Simulation summary

crystal	system	theory	remark	Bader charge of Zr (ground state) [e]	Bader charge of Zr (with the core hole, counting its charge) [e]
hydroxylated (-111) face of monoclinic-phase ZrO2 bearing 4.5 bridging OH groups per square nanometer	surface Zr atom (bonded to 6 O, and to F of the adsorbate; 1.5 Å below the adsorbate-free surface's top heavy atom) beside reacted XeF2 (split into Xe (with no bond to the surface) and 2 × F (on Zr)), coverage = 0.75/nm2	r2SCAN on r2SCAN+rVV10 geometries	other products may be lower	2.69	2.76